Computed values

1. MgSnSeTe (space group P4/mmm, #123), +0.75% uniaxial strain along [110]: PET-OMat-S (machine-learned potential) energy difference ΔE with respect to the unstrained lattice 0.474 meV atom⁻¹, uniaxial stress σ (positive in tension) 0.741 GPa
2. B2 CoFe (space group Pm-3m), +1% uniaxial strain along [111]: EAM (force field) energy difference ΔE with respect to the unstrained lattice 1.069 meV atom⁻¹, uniaxial stress σ (positive in tension) 2.956 GPa